DFT results

At the r²SCAN+rVV10 level, KAcSnS4 (space group P21/m) shows an energy above the ground-state hull of 23 meV/atom, a cohesive energy (E_coh) of 4.43 eV per atom, a mass density of 4.23 g/cc and an E_form (SOC) of -1.495 eV per atom. According to r²SCAN, trigonal Sn₃Cu₈Ca (space group P3m1) has a density of states at the Fermi level of 0.28 per eV per atom. At the r²SCAN level, tetragonal InPt₉Mn₂ (space group P4/mmm) shows a total magnetic moment per atom of 0.76 μ_B/atom. According to r²SCAN, tetragonal Ru₂NbY (space group P4/mmm) has a cell volume per atom of 17.6 Å³ per atom. According to r²SCAN, hexagonal PbPdDy (space group P-62m) has an elastic shear modulus of 41.1 GPa, a tensile modulus of 108 GPa, a Poisson's coefficient ν of 0.31, a mass density of 11.7 g/cc, a hydrostatic bulk modulus of 93.5 GPa and a universal elastic anisotropy index of 0.46. According to r²SCAN+rVV10, La4BiTeS2 (space group Imma) has a mean Bader effective charge QB of La of 1.53 e, a mean Bader effective charge QB of Bi of -1.57 e, a mean Bader effective charge QB of Te of -1.38 e and a mean Bader effective charge QB of S of -1.58 e. At the r²SCAN shifted to the HSE06 gap level, CsTlBe2F8 (space group C2/m) shows a b-axis refractive index at 589 nm of 1.44, a refractive index at 589 nm normal to the bc plane of 1.45 and a n (E ∥ c, λ = 589 nm) of 1.46. According to r²SCAN, Pt2Sb (space group C2/m) has an ε2^inter(3 eV) of 13 and an ε2^inter(5 eV) of 9.0. At the HSE level, Ga₃Sc₂Y₃O₁₂ garnet shows a calculated band gap of 5.51 eV. According to r²SCAN, tetragonal Co₂Si₃ (space group P-4c2) has a mean Co Bader volume of 11.9 Å^3 and a mean Si Bader volume of 11.9 Å^3. At the r²SCAN level, tetragonal IrScLa (space group P4/nmm) shows an ε2^inter(3 eV) of 15 and an ε2^inter(5 eV) of 9.8. At the r²SCAN+rVV10 level, monoclinic CH₄EuNaO₇P₂ (space group P2₁/c) shows a nearest-neighbour bond length d(H–O) of 0.97 Å, a nearest-neighbour bond length d(H–C) of 1.09 Å, a nearest-neighbour bond length d(P–O) of 1.51 Å, a nearest-neighbour bond length d(Eu–O) of 2.29 Å and a nearest-neighbour bond length d(Na–O) of 2.33 Å. According to r²SCAN, tetragonal ZnLa₂RaO₅ (space group I4/mcm) has an electron effective mass for density of states calculations of 1.2 m_e, an effective DOS Nc (T = 300 K) of 3.1e+19 cm⁻³, an energy difference between the first and second conduction bands of 0.96 eV, a mh* of 1.5 m_e, a m*_DOS,h of 2.4 m_e and an effective density of states at the valence band edge at 300 K of 9.3e+19 cm⁻³. At the r²SCAN level, monoclinic AlCu₃Pt₆ (space group P2₁/m) shows a mean Pt Bader volume of 17.5 Å^3, a mean Cu Bader volume of 10.3 Å^3 and a mean Al Bader volume of 4.7 Å^3. At the r²SCAN level, monoclinic Au₆AgCuBa₂ (space group C2/m) shows a formation energy per atom of -0.45 eV per atom. According to r²SCAN, hexagonal Al₃Ba₄Si₅ (space group P-6m2) has a density of states at the Fermi level of 0.44 per eV per atom. At the r²SCAN level, trigonal IrAlSrO₆ (space group P312) shows a mean Sr Bader volume of 17.6 Å^3, a mean Al Bader volume of 3.1 Å^3, a mean Ir Bader volume of 10.2 Å^3 and a mean O Bader volume of 14.6 Å^3. At the r²SCAN+rVV10 level, orthorhombic Cu₂Bi₅Cs₃S₁₀ (space group Pnnm) shows an energy above the ground-state hull of 2 meV/atom, a cohesive energy (E_coh) of 3.43 eV per atom, a mass density of 5.74 g/cc and an E_form (SOC) of -0.644 eV per atom. According to r²SCAN+U, Cr2O3 (space group R-3c) has a formation energy per atom of -2.38 eV per atom. Experiment gives Cr2O3 (R-3c) a formation enthalpy of -1139.7 kJ/mol (298 K). At the r²SCAN+rVV10 level, monoclinic Pb₂AgCl₅ (space group C2/c) shows a centre of gravity of the occupied Cl 3p states with respect to the top of the valence band of -3.09 eV. According to r²SCAN+rVV10, triclinic C₂₈H₂₈N₂NiO₂S₄ (space group P-1) has a spontaneous magnetization of 0.035 T. At the r²SCAN+rVV10 level, orthorhombic FeCsS₂ (space group Immm) shows a mean Bader effective charge QB of Cs of 0.83 e, a mean Bader effective charge QB of Fe of 1.10 e and a mean Bader effective charge QB of S of -0.96 e. According to r²SCAN, monoclinic PaAgLi₂S₄ (space group P2/m) has a Vzz at the Ag nucleus of -1.69 ×10²¹ V/m² and a (Vxx − Vyy)/Vzz at the Ag site of 0.39. At the r²SCAN level, cubic Rh₆Ti₂B (space group Fm-3m) shows an ε2^inter(3 eV) of 29 and an ε2^inter(5 eV) of 6.4.